Computed values

Q: What does dielectric-dependent PBE0 give for the a-Zr₀.₆Ta₀.₄O₂.₂/GaN interface (remark: a learned potential made the glass)?
A: The calculated dielectric film band gap (Eg) is 5.487 eV.

Task: estimate the r2SCAN result for the interface between Sc₅Sn₃ and α-Ga₂O₃(0001).
Answer: interface energy per unit area -4.51 J m-2

Task: estimate the r2SCAN result for Al- or Ga-site Mg at the Al₀.₂₅Ga₀.₇₅N-on-GaN(0001) interface (2.85×10¹⁴ atoms/cm²).
Answer: segregation energy from bulk GaN 0.00 eV, segregation energy from bulk Al₀.₂₅Ga₀.₇₅N -0.07 eV and partitioning energy (bulk Al₀.₂₅Ga₀.₇₅N minus bulk GaN) 0.07 eV

Q: What does r²SCAN with HSE06 band edges give for the interface between RhO₂ and AlN(101̄0) (remark: this method failed its lab check)?
A: The φBn is 3.41 eV and the φBp is 2.19 eV.

Task: estimate the r²SCAN+rVV10 result for the Ir(111)–WSi₂(110) interface (remark: this method failed its lab check).
Answer: work of interfacial separation per unit area 5.20 J m-2, Wad (capped at 2γ_metal) 5.20 J m-2 and contact angle 38 degrees

Q: What does r²SCAN+rVV10 give for a TiN(100) (Fm3̄m)/ZnWO₄(010) (P2/c) stack (remark: this method failed a lab check: work of separation)?
A: The interface separation energy is 0.83 J m-2.

Task: estimate the r²SCAN with HSE06 band edges result for the interface between Ta₂Co and SiGe(001) (remark: this method failed its lab check).
Answer: φBn 0.70 eV and φBp 0.33 eV

Q: What does r²SCAN+rVV10 give for Fm-3m Mg2Sn(111) on I-4 InPS4(100)?
A: The interface separation energy is 0.70 J m-2, the shortest interfacial contact distance is 2.38 Å and the interface dipole potential step ΔV is -2.81 eV.

Task: estimate the r²SCAN+rVV10 with HSE06 band edges result for P6/mmm TaB2(10-12) on Pm-3m PbTiO3(100) (remark: this method failed a lab check: a barrier's change between two metals on one substrate).
Answer: φBn 0.28 eV and φBp 2.42 eV

Task: estimate the r²SCAN with HSE06 band edges result for the interface between Sc₃Si₅ and Si(110), with segregated Sn (remark: this method failed its lab check).
Answer: φBn 0.64 eV and φBp 0.48 eV

Q: What does r²SCAN+rVV10 give for a Bi₂Ir₂O₇(100) (Fd3̄m)/SiO₂(100) (I4̄2d) stack (remark: this method failed a lab check: work of separation)?
A: The interface separation energy is 0.61 J m-2.

Q: What does r2SCAN give for amorphous Tm0.7B0.3O1.5 on 4H-SiC (remark: a learned potential made the glass)?
A: The ρ (insulator) is 7.548 g cm⁻³ and the insulator's high-frequency relative permittivity ε∞ is 3.372.